Computed values

Compound, Case, Method, Remark, Result
a-Si3N4 with an areal density of 4.3 per nm² for NH2 and 4.3 per nm² for NH, "reaction [CHO2]* + HfCl4 → Cl* + [CHO2]HfCl3 at a full inhibitor layer of HCOOH (bound by HCOOH + NH2* → CHO2* + NH3; 4.3 per nm²), less one molecule per cell,, 1.16 nm² cell, gas at 10 Pa", transition-state theory on HSE06-D3(BJ)//r2SCAN+rVV10, not checked against measurements; an unconfirmed saddle; its edge-sharing tetrahedra may be unusually reactive; one patch of a glass that a learned potential made; the slab has a lower form; with estimated vibrations, "log10 of the site-normalized net reaction rate in s⁻¹ at 150 °C, with competing channels neglected -3.3; log10 of the site-normalized net reaction rate in s⁻¹ at 250 °C, with competing channels neglected 0.6; log10 of the site-normalized net reaction rate in s⁻¹ at 350 °C, with competing channels neglected 1.6"
OH-terminated amorphous HfO2 (6.7 OH nm⁻²), "reaction O-[C3H9Si]* + HfCp2Cl2 → O-Hf(C5H5)2Cl* + [C3H9Si]Cl (HfCp2Cl2 = dichlorobis(cyclopentadienyl)hafnium) at a full inhibitor layer of (dimethylamino)trimethylsilane (bound by SiMe3(NMe2) + H* → SiC3H9* + C2H7N; 2.5 per nm²), 1.19 nm² cell, gas at 10 Pa", transition-state theory on r2SCAN+rVV10, not checked against measurements; a higher saddle may lie on the way; an unconfirmed saddle; one patch of a glass that a learned potential made; with estimated vibrations, "log10 of the site-normalized net reaction rate in s⁻¹ at 150 °C, with competing channels neglected -32.5; log10 of the site-normalized net reaction rate in s⁻¹ at 250 °C, with competing channels neglected -26.4; log10 of the site-normalized net reaction rate in s⁻¹ at 350 °C, with competing channels neglected -22.2"
OH-terminated amorphous SiO2 (4.1 OH nm⁻²), "reaction O-H* + Ru(tmm)(CO)3 → O-Ru(CO)3(tmm·H)* (Ru(tmm)(CO)3 = tricarbonyl(trimethylenemethane)ruthenium) at a full inhibitor layer of butyl(dimethylamino)dimethylsilane (bound by SiMe2(nBu)(NMe2) + H* → SiC6H15* + C2H7N; 2.1 per nm²), 1.45 nm² cell, gas at 10 Pa", transition-state theory on ωB97M-V//r2SCAN+rVV10, "not checked against measurements; from a constrained structure, not a true saddle; one patch of a glass that a learned potential made; the product can fall back, so it assumes a further step that takes 1 s; the slab has a lower form; with estimated vibrations", "log10 of the site-normalized net reaction rate in s⁻¹ at 150 °C, with competing channels neglected -15.5; log10 of the site-normalized net reaction rate in s⁻¹ at 250 °C, with competing channels neglected -14.7; log10 of the site-normalized net reaction rate in s⁻¹ at 350 °C, with competing channels neglected -14.7"
OH-terminated amorphous Al2O3 (7.2 OH nm⁻²), "reaction O-H* + MoCl5 → O-MoCl4* + HCl at a full inhibitor layer of iodoethane (bound by EtI + H* → C2H5* + HI; 4.5 per nm²), less one molecule per cell,, 1.11 nm² cell, gas at 10 Pa", transition-state theory on rev-vdW-DF2//r2SCAN+rVV10, not checked against measurements; one patch of a glass that a learned potential made; the slab has a lower form; with estimated vibrations, "log10 of the site-normalized net reaction rate in s⁻¹ at 250 °C, with competing channels neglected -2.3; log10 of the site-normalized net reaction rate in s⁻¹ at 400 °C, with competing channels neglected -2.0; log10 of the site-normalized net reaction rate in s⁻¹ at 550 °C, with competing channels neglected -1.8"
"Ru (0001), bare", "reaction Hf(NMe2)4 → C8H23HfN4* + H* (by C-H scission; Hf(NMe2)4 = tetrakis(dimethylamido)hafnium) at a full inhibitor layer of HCOOH (bound by HCOOH → CHO2* + ½ H2; 7.6 per nm²), less one molecule per cell,, 1.57 nm² cell, gas at 10 Pa", transition-state theory on optB88-vdW//r2SCAN+rVV10, "not checked against measurements; assumes that the H is carried off; the inhibitors move aside, over an unknown barrier; with estimated vibrations", "log10 of the site-normalized net reaction rate in s⁻¹ at 150 °C, with competing channels neglected 1.0; log10 of the site-normalized net reaction rate in s⁻¹ at 250 °C, with competing channels neglected -0.5; log10 of the site-normalized net reaction rate in s⁻¹ at 350 °C, with competing channels neglected -1.4"
TiN(100) (clean surface), "reaction Ru(EtCp)(dmpd) → Ru(dmpd)* + EtCp* (Ru(EtCp)(dmpd) = (2,4-dimethylpentadienyl)(ethylcyclopentadienyl)ruthenium) at a full inhibitor layer of acetic acid (bound by AcOH → C2H3O2* + ½ H2; 5.6 per nm²), 1.78 nm² cell, gas at 10 Pa", transition-state theory on rev-vdW-DF2//r2SCAN+rVV10, "not checked against measurements; a surface atom is drawn up, over an unknown barrier; from a constrained structure, not a true saddle; its electronic state is in doubt; the final products' energy is unknown; with estimated vibrations", "log10 of the site-normalized net reaction rate in s⁻¹ at 150 °C, with competing channels neglected -78.0; log10 of the site-normalized net reaction rate in s⁻¹ at 250 °C, with competing channels neglected -63.3; log10 of the site-normalized net reaction rate in s⁻¹ at 350 °C, with competing channels neglected -53.3"
"Cu (111), bare", "reaction Hf(NMe2)4 → C8H23HfN4* + H* (by C-H scission; Hf(NMe2)4 = tetrakis(dimethylamido)hafnium) at a full inhibitor layer of butyl(dimethylamino)dimethylsilane (bound by SiMe2(nBu)(NMe2) → SiC8H20N* + ½ H2; 1.3 per nm²), 1.48 nm² cell, gas at 10 Pa", transition-state theory on r2SCAN+rVV10, not checked against measurements; assumes that the H is carried off; with estimated vibrations, "log10 of the site-normalized net reaction rate in s⁻¹ at 150 °C, with competing channels neglected -11.7; log10 of the site-normalized net reaction rate in s⁻¹ at 250 °C, with competing channels neglected -10.5; log10 of the site-normalized net reaction rate in s⁻¹ at 350 °C, with competing channels neglected -9.7"
"Mo (110), bare", "reaction [C4H9S]* + Mo(NtBu)2(NMe2)2 → NMe2* + [C4H9S]Mo(NtBu)2(NMe2) (Mo(NtBu)2(NMe2)2 = bis(tert-butylimido)bis(dimethylamido)molybdenum) at a full inhibitor layer of butanethiol (bound by BuSH → C4H9S* + ½ H2; 5.9 per nm²), 1.54 nm² cell, gas at 10 Pa", transition-state theory on optB88-vdW//r2SCAN+rVV10, "not checked against measurements; a surface atom is drawn up, over an unknown barrier; an inhibitor lifts off the surface, over an unknown barrier; from a constrained structure, not a true saddle; the final products' energy is unknown; with estimated vibrations", "log10 of the site-normalized net reaction rate in s⁻¹ at 150 °C, with competing channels neglected -93.6; log10 of the site-normalized net reaction rate in s⁻¹ at 250 °C, with competing channels neglected -76.9; log10 of the site-normalized net reaction rate in s⁻¹ at 350 °C, with competing channels neglected -65.6"
"W (110), bare", "reaction SiH3(NiPr2) → SiH3* + NiPr2* (SiH3(NiPr2) = (diisopropylamino)silane), 1.13 nm² cell, gas at 10 Pa", transition-state theory on rev-vdW-DF2//r2SCAN+rVV10, "this method missed its lab check on sticking probabilities; the product can fall back, so it assumes a further step that takes 1 s; with estimated vibrations", "log10 of the site-normalized net reaction rate in s⁻¹ at 150 °C, with competing channels neglected -1.8; log10 of the site-normalized net reaction rate in s⁻¹ at 250 °C, with competing channels neglected -1.4; log10 of the site-normalized net reaction rate in s⁻¹ at 350 °C, with competing channels neglected -1.1; log10 of the site-normalized net reaction rate in s⁻¹ at 450 °C, with competing channels neglected -0.9"
OH-terminated amorphous Ta2O5 (4.7 OH nm⁻²), "reaction O-H* + MoOF4 → O-MoOF3* + HF, 1.27 nm² cell, gas at 10 Pa", transition-state theory on HSE06-D3(BJ)//r2SCAN+rVV10, "r2SCAN+rVV10 missed its lab check on sticking probabilities; a lower path may exist; a proton moves first, over the path's highest saddle; includes a surface proton's move; one patch of a glass that a learned potential made; the slab has a lower form; with estimated vibrations", "log10 of the site-normalized net reaction rate in s⁻¹ at 150 °C, with competing channels neglected 4.3; log10 of the site-normalized net reaction rate in s⁻¹ at 250 °C, with competing channels neglected 4.2; log10 of the site-normalized net reaction rate in s⁻¹ at 350 °C, with competing channels neglected 4.2; log10 of the site-normalized net reaction rate in s⁻¹ at 450 °C, with competing channels neglected 4.2"